Calculated properties

Within DFT-PBEsol, cubic SnS2 (tin disulfide) (Fd-3m) (+0.5% biaxial strain in the (001) plane) is found to have a total energy per atom referenced to zero strain of 0.243 meV atom⁻¹ and a mean in-plane stress σ∥ (positive = tensile) of 0.325 GPa. Within DFT (LDA), triclinic Ag2ZnHgAs2S6 (P1) is found to have a computed electronic band gap of 1.29 eV. Within DFT-PBE, CoPd (C2/m) is found to have a mean atomic volume of 13.3 A^3/atom. Within PBE+D3(BJ), WPF (P-6m2) is found to have a near-Fermi-level density of states (DOS, window half-width ≈ 0.2 eV) of 0.890 states/eV per atom. Within WC, CoAg (R-3m) (spins alternating (11-20) planes) is found to have a near-Fermi-level density of states (DOS, window half-width ≈ 0.4 eV) of 1.529 states/eV per atom, a maximum site-projected spin moment of 1.498 Bohr magnetons and a ΔE vs. the FM-initialized calculation of 188.5 meV per Co atom. Within SCAN, cubic LaPb3 (Pm-3m) (remark: doubtful: it includes the strain energy of another functional's geometry) is found to have a heat of formation of -0.60 eV/atom. Measurements on it find a formation enthalpy of -206 kJ/mol (AuCu3 type, 298 K, calorimetry). trigonal Sn2Zn2S3Se (P3m1) was studied in DFT-PBEsol, where its heat of formation equals -0.46 eV/atom. trigonal Ga3PAs2 (P3m1) (P3m1 order with 17% unlike pairs) was studied in RPBE, where its computed electronic band gap equals 0.79 eV. TiSi2C3 (I-4m2) (+2% biaxial strain in the (001) plane) was studied in DFT-PBE, where its computed Eg (direct) equals 0.876 eV. AgCuO (Cmme) was studied in DFT-HSE06 (remark: doubtful: the step to a band edge, which was taken from another method's bands, may not hold here), where its computed Eg (direct) equals 1.605 eV. An atomically thin sheet of FeSe (iron selenide) was studied in DFT-r2SCAN (remark: doubtful), where its heat of formation equals 0.00 eV/atom. Within DFT-PBE, cubic CuS (copper(II) sulfide) (Fm-3m) is found to have a near-Fermi-level density of states (DOS, window half-width ≈ 0.2 eV) of 0.506 states/eV per atom and a mean Fermi velocity ⟨vF⟩ of 7.783 10⁵ m/s. monoclinic ordered CdS0.5Se0.5 (Cm) was studied in DFT (LDA) (remark: doubtful: it includes the strain energy of another functional's geometry), where its heat of formation equals -0.58 eV/atom. Within DFT-PBE, trigonal InGa3Al2N6 (P3m1) (+2.25% biaxial strain in the (0001) plane, other dimensions held) is found to have a mean distance to the closest neighbouring atom of 1.975 Å, a minimum distance from Ga to its nearest neighbors of 1.989 Å and a longest Ga bond length in the first coordination shell of 2.017 Å. WSiC2 (Cm) was studied in DFT-PBEsol, where its heat of formation equals 0.32 eV/atom. trigonal TaSiC2 (P3m1) was studied in TPSS, where its near-Fermi-level density of states (DOS, window half-width ≈ 0.2 eV) equals 0.479 states/eV per atom and its mean Fermi velocity ⟨vF⟩ equals 3.304 10⁵ m/s.